Q: What does rev-vdW-DF2 give for Co(CH3C(O)CC(CH3)O)(acac)2 adsorbed on Co/Si-terminated CoSi2(110) (acac: acetylacetonate) (remark: some starts fell apart, so it may be short-lived)?
A: The shortest bond from adsorbate Co to surface Si is 2.28 Å, the shortest bond from adsorbate Co to surface Co is 2.62 Å, the shortest bond from adsorbate C to surface Si is 1.94 Å, the shortest bond from adsorbate O to surface Si is 1.74 Å, the shortest bond from adsorbate C to surface Co is 2.15 Å and the shortest bond from adsorbate O to surface Co is 1.98 Å.

Task: estimate the vdW-DF2 result for CoCp2 adsorbed on bare NiSi(010), in the setting Pnma, whose b is the shortest axis (molecular adsorbate, areal density 0.89 nm⁻²) (remark: the slab relaxes otherwise than in r2SCAN+rVV10; partly dissociated, with a bond stretched by over 18%; the thin slab distorts; the surface is metastable, as it has a lower form; a bond of the surface opens).
Answer: shortest bond from adsorbate Co to surface Si 2.33 Å